Computed values

bare Mo(110), gain peak (mostly the umbrella of CH3 bonded to Si) in the infrared difference spectrum (after less before, reacting groups only, field normal to the surface, 20 cm-1 line width) of the step SiHMe3 → SiMe3* + H*, 1.1 nm² cell by r²SCAN+rVV10 (remark: not checked against measurements; the product may have lower forms) → infrared intensity per cell of a single line as high as the gain peak 1.9 km/mol
InGaZnO4 (amorphous, surface OH: 6.9 nm⁻²), gain peak (mostly the O-H stretch of OH bonded to Al and In) in the infrared difference spectrum (after less before, reacting groups only, field normal to the surface, 20 cm-1 line width) of the step O-H* + AlMe3 → O-AlMe2* + CH4, 1.2 nm² surface cell by r²SCAN+rVV10 (remark: not checked against measurements; one small patch, and a learned potential made the glass; the product may have lower forms) → infrared intensity per cell of a single line as high as the gain peak 19 km/mol
bare Al(111) surface, gain peak (mostly the C-O stretch of CO bonded to Al) in the infrared difference spectrum (after less before, reacting groups only, field normal to the surface, 20 cm-1 line width) of the step Ru(dmbd)(CO)3 → Ru(dmbd)(CO)2* + CO* (dmbd = 2,3-dimethylbutadiene), 1.1 nm² surface cell by r²SCAN+rVV10 (remark: not checked against measurements; the product may have lower forms) → infrared intensity per cell of a single line as high as the gain peak 7.7 km/mol
(101)-oriented alpha-cristobalite SiO2 with 4.9 Q3 Si-OH surface sites per nm², gain peak (mostly the antisymmetric C-H stretch of CH3 bonded to N) in the infrared difference spectrum (after less before, reacting groups only, field normal to the surface, 20 cm-1 line width) of the step O-HfCl3* + Me2NNH2 → O-HfCl2(NHNMe2)* + HCl (earlier: HfCl4 binds at O-H and loses Cl as HCl), 1.6 nm² surface cell by r²SCAN+rVV10 (remark: not checked against measurements; the product may have lower forms) → infrared intensity per cell of a single line as high as the gain peak 2.6 km/mol